Computed values

crystal; functional; remark; result
single Ti atom on defective monolayer h-BN (free-standing, 4-atom vacancy: one B and its three first neighbours); r2SCAN+rVV10; this method missed its lab check; "depth of the deepest binding site below the free-atom energy (positive if bound) 2.74 eV; ΔE at the most stable site vs. bulk Ti 2.14 eV; ΔE_min (ref. adatom on pristine sheet) -1.90 eV"
one Rh atom on free-standing monolayer h-BN with a four-atom hole (one N and its three neighbours); r2SCAN+rVV10; this method missed its lab check; "depth of the deepest binding site below the free-atom energy (positive if bound) 7.63 eV; ΔE at the most stable site vs. bulk Rh -1.84 eV; ΔE_min (ref. adatom on pristine sheet) -6.63 eV"